bare (110)-oriented molybdenum surface, F atom (in F4W; bonded to W, and to Mo of the surface; one of 3 alike) of the adsorbed product of the step WF5* → WF4* + F* (earlier: WF6 dissociates at its bond to F), surface concentration Γ = 0.89 nm⁻²; r²SCAN ΔSCF on r²SCAN+rVV10 geometries (remark: not checked against measurements; the product may have lower forms); ΔBE(F 1s) vs. F bonded to W in WF$_{6}$(g) (adsorbate-free surface work function Φ added) -3.92 eV; F 1s XPS shift due to initial-state effects, relative to W-bound F in WF$_{6}$ vapor, after adding the work function of the surface without adsorbate -0.99 eV; F 1s BE shift due to final-state effects, referenced to F bound to W in WF$_{6}$ vapor (WF of the adsorbate-free surface added to the BE) -2.93 eV
P42/nmc tetragonal ZrO$_{2}$ containing 6.25% titanium on the metal sites, ε$_{xx}$ = ε$_{yy}$ = -2% referred to the polar phase's (001) plane, this phase's own lowest-energy orientation, one SQS realization, Zr$_{30}$Ti$_{2}$O$_{64}$; LDA (remark: not checked against measurements); average high-frequency dielectric constant ε$_{∞}$ 5.66